With unimolecular rate theory on PBE0-D3(BJ), we obtain for gaseous Hf(N(CH3)2)4 (10 Pa in 100 Pa of N2) (remark: the same calculation in ωB97M-V missed its lab check on main-group rates) a log10 of the total one-step unimolecular decomposition rate in s⁻¹ (100 °C) of -13.3, a log10 of the total one-step unimolecular decomposition rate in s⁻¹ (200 °C) of -7.7, a log10 of the total one-step unimolecular decomposition rate in s⁻¹ (300 °C) of -3.5, a log10 of the total one-step unimolecular decomposition rate in s⁻¹ (400 °C) of -0.2 and a temperature at which the total one-step unimolecular decomposition rate reaches 0.01 s⁻¹ of 340 °C.
With unimolecular rate theory on ωB97M(2)//PBE0-D3(BJ), we obtain for gaseous SiH3F (10 Pa in 100 Pa of N2) (remark: the same calculation in ωB97M-V missed its lab check on main-group rates) a log10 of the total one-step unimolecular decomposition rate in s⁻¹ (100 °C) of -27.4, a log10 of the total one-step unimolecular decomposition rate in s⁻¹ (200 °C) of -18.9, a log10 of the total one-step unimolecular decomposition rate in s⁻¹ (300 °C) of -13.4, a log10 of the total one-step unimolecular decomposition rate in s⁻¹ (400 °C) of -9.6 and a temperature at which the total one-step unimolecular decomposition rate reaches 0.01 s⁻¹ of 780 °C.